DFT results

Rh_2 cluster on α-cristobalite SiO₂(101) functionalized with Cl at 4.9 per nm² | r2SCAN+rVV10 (remark: this method missed its lab check; reactions weren't searched for, so a lower one may exist) | energy of the configuration with broken surface bonds relative to the lowest-energy intact one -2.34 eV